Computed values

With BEEF-vdW, we obtain for Gd3O4I in R-3m a volume of 18.9 Å³/atom.
Calculations on a (01$\bar{1}$1) slab of CaAl$_2$Si$_2$ in No. 164 with r²SCAN yield a work function of 3.67 eV.
Calculations on Be-doped GaAs (10^18.8 cm⁻³) grown at 800 °C with an anion share of 0.6 with HSE (33% exact exchange) defect energies in mass action (remark: in holes, at the solubility limit) yield a log10 of the doping limit per cm³ of 19.95.
Calculations on Cd$_4$PCl$_5$ in No. 12 with r2SCAN+rVV10 yield a density of 4.64 g/cm³, an energy above competing phases of 50 meV/atom and a cohesive energy of 2.60 eV/atom.
Calculations on KLiO in P4/nmm with optB86b-vdW yield a volume of 13.0 Å³/atom.
Calculations on RbI$_7$ in No. 14 with HSE yield a calculated least direct gap of 1.53 eV.
Calculations on BaYS$_2$ in No. 194 with r²SCAN yield a volume of 25.9 Å³/atom.
With r2SCAN+rVV10, we obtain for half-Heusler YAuSn a density of 9.06 g/cm³ and a cohesive energy of 4.84 eV/atom.